Computed values

crystal  symmetry  system  theory  remark  result
trigonal V2C  P-3m1  constrained to the Ta2C lattice  r2SCAN meta-GGA  without LO-TO splitting  ω_max(Γ) 588 cm^-1
hexagonal BiPd2Te  P-6m2  +1.2% strain applied along the [1-100] axis  GGA-PBEsol  -  density of electronic states g(E) within roughly 0.2 eV on either side of the Fermi level 0.515 states/eV per atom; ⟨vF⟩ 5.879 10⁵ m/s; E_strain 0.578 meV/atom; axial stress under uniaxial loading (tensile positive) 0.691 GPa